First-principles data

* bare (101̄0) facet of hexagonal wurtzite ZnO, surface Zn atom (bonded to 3 O, and to N of the adsorbate; 0.1 Å below the adsorbate-free surface's top heavy atom; one of 2 alike) beside the adsorbed product of the step Sn(NMe2)4 → Sn(NMe2)3* + NMe2*, coverage 0.75 per nm²: PBEsol ΔSCF on r2SCAN+rVV10 geometries (remark: its lab check passed, but had no case like this; its calibration, in a metal, may not carry over; the product may have lower forms) Zn 2p3/2 BE (vs. E_vac of the adsorbate-free surface, one-point calibration to experiment) 1026.54 eV